First-principles data

VHf2AlO8 (I-4), biaxially strained by +1.2% in the (001) plane by DFT (PBE) → cell length a 4.968 Å, cell parameter along the c axis 10.38 Å, theoretical density 7.299 g/cm3, mean distance to the closest neighbouring atom 1.859 Å, minimum distance from V to its nearest neighbors 1.757 Å, maximum first-shell bond length around vanadium 1.757 Å
L1₁-ordered CuPt, +2% (0001) biaxial strain, out-of-plane dimension fixed by DFT (PBE) → calculated VBM–CBM gap 0.00 eV